We ran B2GP-PLYP-D3(BJ)//ωB97X-D3(BJ) on the gas-phase dissociative ionization e⁻ + BaH → Ba + H⁺ + 2 e⁻ (remark: not checked against measurements) and found that its thermochemical threshold energy at 0 K is 15.48 eV.
We ran B2GP-PLYP-D3(BJ)//ωB97X-D3(BJ) on the gas-phase reaction e + TaCl4(NC4H8) → TaCl3(NC4H8) + Cl⁺ + 2e (ligand: pyrrolidino) (remark: not checked against measurements) and found that its thermochemical threshold energy at 0 K is 16.92 eV.